Computed values

Compound, Space group, Case, Theory, MLIP-BTE fraction of phonon thermal conductivity arising from intermode tunneling at 300 K [%], "Relative contribution of four-phonon processes to the scattering of heat-carrying modes at 300 K, from the Boltzmann transport equation with a machine-learned potential [%]", "Phonon mean free path at 50% cumulative lattice thermal conductivity at 300 K (BTE, machine-learning potential) [nm]", BTE-calculated a-axis lattice thermal conductivity κL at T = 300 K using a machine learning potential (MLP) [W/m-K], Lattice thermal conductivity κb at 300 K from BTE calculations with an ML potential [W/m-K], c-axis lattice thermal conductivity at 300 K from the Boltzmann transport equation with a machine-learned potential [W/m-K]
Sc₂O₂Se, "P3̄m1, no. 164", temperature: 300, "Boltzmann equation in PET-MAD, on a structure that the potential relaxed and DFT didn't", 1.35, 5.5, 24.2, 11.70, 11.70, 9.68
FeAl₂O₄ (iron(II) aluminate), "Fd3̄m, no. 227", temperature: 300, "Boltzmann equation in PET-OMat, on a structure that the potential relaxed and DFT didn't", 6.00, 4.0, 47.9, 14.62, 14.62, 14.62